With GGA-PBEsol, we obtain for a neutral interstitial Li atom in InAl3Sb4 [I-42m] (32-atom cell, from the pure elements) a defect formation energy of 0.11 eV. Calculations on a neutral C interstitial in LaRhAl4Si2 [P4/mmm] (32-atom cell, from the pure elements) with r²SCAN yield a defect formation energy of 1.99 eV. With DFT-LDA, we obtain for an atomically thin sheet of AlOCl an EA of 4.07 eV. With GGA-PBEsol, we obtain for the (110) surface of Hf5ZrCo4 [P4/mmm] (6.7 Å film) a calculated energy band gap of 0.00 eV. Calculations on a Sb-on-Se substitution in Al4C2SSe [I-4] (1 in 8) with r²SCAN yield a M_tot per cell of 1 Bohr magnetons and a maximum local spin moment of 0.250 Bohr magnetons. Calculations on Ga4N3As [Pm] with WC yield a DOS near EF (about ±0.4 eV) of 0.049 states/eV per atom. Calculations on IrPTe [P213] with DFT-LDA (remark: doubtful: it includes the strain energy of another functional's geometry) yield an E_form of -0.57 eV per atom. With DFT-LDA, we obtain for the (110) facet of Cs3Au2Br [P4/mmm] (11.9 Å film) an EA of 2.39 eV. Calculations on a neutral missing Ga atom (site 3 of 4) in Ga8NAs7 [R3] (32-atom cell, from the pure elements) with PBEsol+D3 yield a defect formation energy of 1.71 eV. Calculations on Ga substituting for Ge (4-fold site) in Sr2MgRh4Ge3 [C222] (1 in 9) with GGA-PBEsol yield a ΔE_sub of 0.13 eV. With HISS+SOC, we obtain for the (11-20) facet of YHfP2 [R-3m] (5.7 Å film) an E_vac − EF of 3.79 eV. With r²SCAN, we obtain for Sc4Rh8Zn2CdGa [I4/mmm] a DOS near EF (about ±0.4 eV) of 0.386 states/eV per atom. Calculations on a neutral Cr interstitial in MgCrF6 [P312] (24-atom cell) with r²SCAN yield a maximum atomic displacement in the host lattice of 0.262 Å. Calculations on an atomically thin sheet of Hf2SnS5Se with r²SCAN yield an EA of 5.46 eV. Calculations on Mn2Fe2Co3 [Imm2] with PBEsol+DMFT yield a largest persistent d-electron local moment in the paramagnet of 0.779 Bohr magnetons, a largest instantaneous d-shell magnetic moment of 2.200 Bohr magnetons and a quasiparticle mass enhancement factor m*/mb of 1.868. Calculations on Ni4Cu [I4/mmm] with MACE-MPA-0 (machine-learned potential) yield a Voigt–Reuss–Hill shear modulus of 82.32 GPa, a Young's modulus E in the Hill approximation of 215.5 GPa, a C11 of 330.3 GPa, a C12 of 76.95 GPa, a C13 of 157.1 GPa and a C33 of 248.8 GPa.